Within transition-state theory on rev-vdW-DF2//r2SCAN+rVV10 (no better than guessing on published processes), the initial uptake of TiCl4 with no inhibitor on clean W(110) vs. amorphous TiO$_{2}$ with 4.1 OH/nm² (partial pressure of the precursor: 10 Pa) (remark: this method missed its lab check on sticking probabilities; first steps on ideal surfaces, not a film's selectivity; one patch of a glass that a learned potential made; this approach missed its lab check on selectivity; uptake on TiO2 may be too high; uptake on W(110) may be too high) is found to have a log10 of the uptake rate on W(110) over that on TiO2 (150 °C) of 0.0, a log10 of the uptake rate on W(110) over that on TiO2 (250 °C) of 0.0 and a log10 of the uptake rate on W(110) over that on TiO2 (350 °C) of 0.0.
wz-Al$_{0.75}$Sc$_{0.25}$N with Hf and compensating vacancies on 6.25% and 2.08% of the cation lattice sites, respectively (unstressed single-domain crystal, disorder represented by a single Al$_{32}$Sc$_{12}$Hf$_{3}$N$_{48}$ quasirandom cell) was studied in HSE06 hybrid DFT (remark: not checked against measurements), where its elastic constant C11 equals 307 GPa, its elastic constant C12 equals 152 GPa, its elastic constant C13 equals 127 GPa, its elastic constant C33 equals 214 GPa and its elastic constant C44 equals 109 GPa.
an isolated neutral Mo–Re atom pair (lowest-lying state found, rV(r)/(Z_1Z_2) in atomic units) was studied in scalar-relativistic r2SCAN (remark: not checked against measurements; lacks spin-orbit coupling, which matters here), where its screening function (1.1 Å apart) equals 0.00317, its screening function (1.2 Å apart) equals 0.00204, its screening function (1.3 Å apart) equals 0.00126, its screening function (1.4 Å apart) equals 0.000737, its screening function (1.5 Å apart) equals 0.000389 and its screening function (1.6 Å apart) equals 0.000164.
Within PBEsol + Boltzmann transport with a constant mean free path, bcc K (r2SCAN-relaxed structure) (remark: not checked against measurements) is found to have a transverse orbital magnetoresistance Δρ/ρ (averaged over three axes, with field times mean free path at 100 T nm) of 0.00 %, a transverse orbital magnetoresistance Δρ/ρ (averaged over three axes, with field times mean free path at 1000 T nm) of 0.003 %, a longitudinal orbital magnetoresistance Δρ/ρ (averaged over three axes, with field times mean free path at 100 T nm) of 0.00 % and a longitudinal orbital magnetoresistance Δρ/ρ (averaged over three axes, with field times mean free path at 1000 T nm) of 0.001 %.
Within HSE06-D3//r2SCAN+rVV10, acetylacetone (enol) adsorbed on hydroxylated wurtzite ZnO(10-10), with 3.0 terminal OH, 3.0 bridging OH and 3.0 H2O per nm² (molecular adsorption, coverage 0.75 nm⁻²) (remark: not checked against measurements; at best metastable, as a reacted form is lower in r2SCAN+rVV10) is found to have an adsorption energy (negative if bound) of -0.65 eV.
One CO molecule in amorphous organosilicate dielectric (SiCOH) containing one -CH3 group per silicon atom (simulated as Si$_{22}$C$_{22}$O$_{33}$H$_{66}$) (at one supercell's bottleneck, with a closest C–H contact of 2.43 Å and its centre 1.75 Å from the nearest atom of the empty host) was studied in PBE0-D3(BJ) on r2SCAN+rVV10 geometries (remark: not checked against measurements; the glass is a bond-switching model; what the saddle joins is unconfirmed; the top is approximate, as no saddle converged), where its barrier to permeation (highest point of the easiest path through the glass, relative to the free gas) equals 0.05 eV and its barrier to diffusion (highest point of the easiest path through the glass, relative to the lowest site) equals 0.27 eV.
Within DFT-LDA, polar orthorhombic (Pca21) Hf0.5Zr0.5O2 with La on 6.25% of the cation sites, Ga on 6.25% of the cation sites and compensating vacancies on 3.12% of the O sites (stress-free, one quasi-random Hf14Zr14La2Ga2O62 cell, uniform polarization reversal with the polar and spacer layers swapping roles) (remark: not checked against measurements) is found to have a switching barrier of 22.7 meV per formula unit, an energy of the reversed state relative to the start, with the dopants left in place of 11.9 meV per formula unit and a spontaneous polarization (half the charge switched along c) of 44.9 μC/cm².
Within LAK on r2SCAN geometries, a Zn atom (bonded to 4 O; 2.36 Å from the defect) at interstitial H (charge +1; as a hydroxyl; nearest metals Zn at 2.4 Å, Zn at 2.5 Å, In at 2.6 Å, Ga at 2.9 Å and In at 3.0 Å) in a-InGaZnO$_{4}$ obtained at a quenching rate of 3 K ps⁻¹ (remark: such values missed their lab check; a learned potential made the glass; includes a lasting rearrangement of the glass) is found to have a quadrupole coupling C_Q of ⁶⁷Zn of 25.2 MHz.
Within ωB97M-V//ωB97X-D3(BJ), gaseous GeH2(thf) (name: dihydrido(tetrahydrofuran)germanium) is found to have a change in the cation's energy on relaxing from the neutral's geometry of -0.83 eV.
Hf-site Pt in HfZrO$_{4}$ (hafnium zirconium oxide) (space group Pc) (total spin moment of 1 μB in the -3 charge state and 0 μB in the -4 charge state) was studied in HSE06 hybrid DFT (remark: it has rearranged away from the named sites; one charge is never the lowest (negative U); one vibration describes it poorly; the host also self-traps holes; such barriers missed their lab check, and real ones can be far lower), where its Marcus capture barrier (hole capture at charge -4) equals 0.83 eV.
Within r2SCAN with HSE06 band edges, Al-site Cu in zinc blende AlAs (space group F$\bar{4}$3m) (remark: a further charge may be stable; this method missed its lab check) is found to have a highest stable charge of 0.00 e and a lowest stable charge of -2 e.
Within B3LYP-D4/C-PCM, TS3 (aqueous Si–Ge cleavage by H$_{2}$F$_{3}$⁻, SiH$_{2}$(GeH$_{3}$)-GeH$_{3}$ cluster model of SiGe) (3 further explicit waters, etchant at 1 mol/L, associative path; at this point: 4 H transfers) is found to have a Si-Ge distance (bond to the leaving group) of 3.681 Å and a magnitude of the imaginary frequency of 1140 cm-1.